Within r²SCAN+rVV10, Tl3CaIn3I8 (R-3m) is found to have a volume of 43.5 Å³/atom.
Nb3TeCl7 (P-3m1, #164) was studied in r²SCAN+rVV10, where its electrons per atom (filled shells, Nb 4d) equals 3.9, its band centre from the valence band top (filled shells, Nb 4d) equals -2.73 eV, its electrons per atom (filled shells, Te 5s) equals 1.8, its band centre from the valence band top (filled shells, Te 5s) equals -10.55 eV, its electrons per atom (filled shells, Te 5p) equals 4.0 and its band centre from the valence band top (filled shells, Te 5p) equals -2.00 eV.
Within r2SCAN, Ti5Ga2Si2 (Cmce) is found to have an energy of formation of -0.62 eV/atom.
Within r2SCAN, Ag5ZnAl2 (Pbam, #55) is found to have a permittivity at 633 nm (ε1) of -16 and a permittivity at 633 nm (ε2) of 26.
Ti2Pd9Al (P4/mmm, #123) was studied in r2SCAN, where its unscreened plasma energy of free electrons equals 2.72 eV, its least unscreened plasma energy over polarisations equals 2.47 eV, its lowest plasmon equals 20.93 eV, its plasmonic quality −ε1/ε2 at 633 nm equals 0.05, its sunlight absorbed by an opaque piece equals 38 % and its daylight through a 10 nm film equals 12 %.
Within r2SCAN, YbPdSb (Pnma, #62) is found to have a reflectance (450 nm) of 41 %, a reflectance (550 nm) of 37 %, a reflectance (633 nm) of 35 % and a reflectance (650 nm) of 36 %.
Within r²SCAN+rVV10, Sr3B2Se6 (C2/c) is found to have a nearest neighbours (B–Se) of 1.95 Å and a nearest neighbours (Sr–Se) of 3.12 Å.
Within r2SCAN, Mg2In (Pmmn, #59) is found to have a permittivity at 633 nm (ε1) of -34 and a permittivity at 633 nm (ε2) of 33.
Within GW (G0W0@r²SCAN), orthorhombic Sr2ScGaO5 is found to have a calculated band gap of 5.15 eV.
Within r2SCAN, Ca2RhPd (P4/mmm, #123) is found to have an energy of formation of -0.47 eV/atom.
Sr2VO3(PO4) (Cm, #8) was studied in r2SCAN, where its elastic constant (C44) equals 39.5 GPa, its elastic constant (C55) equals 45.9 GPa, its elastic constant (C66) equals 21.7 GPa, its elastic constant (C15) equals -15.4 GPa, its elastic constant (C25) equals 25.3 GPa and its elastic constant (C35) equals 4.9 GPa.
Within r²SCAN+rVV10, InTeAt (P21/c, #14) is found to have a mean Bader basin volume (In) of 23.6 Å³, a mean Bader basin volume (Te) of 42.9 Å³ and a mean Bader basin volume (At) of 54.8 Å³.
Within r2SCAN, NbWMo (Fmm2, #42) is found to have a bulk modulus of 252 GPa.
Ta4Nb2Mo (P-1, #2) was studied in r2SCAN, where its permittivity at 633 nm (ε1) equals -2.2 and its permittivity at 633 nm (ε2) equals 17.
Within r2SCAN, Sc3BSe6 (Cmc21, #36) is found to have a hole mass (along a) of 0.27 m_e, a hole mass (along c) of 0.98 m_e and a hole mass (along b) of 3.7 m_e.
Y2Ni15Ru2 (R-3m, #166) was studied in r2SCAN, where its site moments (Y) equals -0.08 μB and its site moments (Ru) equals 1.01 μB.
Within r2SCAN, Cs(Cl2)(NO3)2 (P-1, #2) is found to have a plasma frequency of 0.33 eV, a rms Fermi velocity of 0.44 ×10⁵ m/s, a resistivity times mean free path of 226 ×10⁻¹⁶ Ω m², a lowest plasma frequency of 0.06 eV, a highest plasma frequency of 0.47 eV and a resistivity times mean free path along best axis of 112 ×10⁻¹⁶ Ω m².
pyrochlore Dy2Sn2O7 was studied in r²SCAN shifted to the HSE06 gap (remark: 4f levels left out), where its refractive index at long wavelengths equals 1.94, its electronic permittivity equals 3.77, its refractive index at 589 nm equals 1.97, its Abbe number equals 43, its onset of direct absorption at 1 per μm equals 5.15 eV and its calculated onset above band gap equals 0.61 eV.
Within r²SCAN+rVV10, C7H16N2O4 (P21, #4) is found to have an energy above hull of 88 meV/atom, a cohesive energy of 4.35 eV/atom and a density of 1.36 g/cm³.
La2Zn4GaSi3 (P-4m2, #115) was studied in r2SCAN, where its resistivity times mean free path along worst axis equals 48.7 ×10⁻¹⁶ Ω m².
MnO(OH) (Pnma) was studied in r²SCAN+U, where its mean Bader basin volume (Mn) equals 8.1 Å³, its mean Bader basin volume (O) equals 12.9 Å³ and its mean Bader basin volume (H) equals 1.4 Å³.
Y2Ni3Al9 (Cmcm, #63) was studied in r2SCAN, where its states at the Fermi level equals 0.48 per eV per atom.
Nb2WTe4Se2 (R3m) was studied in r²SCAN+rVV10, where its mean Bader basin volume (Nb) equals 15.4 Å³, its mean Bader basin volume (W) equals 15.8 Å³, its mean Bader basin volume (Te) equals 31.6 Å³ and its mean Bader basin volume (Se) equals 26.2 Å³.
ScWMn4 (F-43m, #216) was studied in r2SCAN, where its field gradient Vzz (Sc) equals 0.69 ×10²¹ V/m², its field gradient's asymmetry (Sc) equals 0.70, its quadrupole coupling size (Sc) equals 3.66 MHz, its highest NQR line (Sc) equals 0.742 MHz, its field gradient Vzz (W) equals 4.26 ×10²¹ V/m² and its field gradient's asymmetry (W) equals 0.09.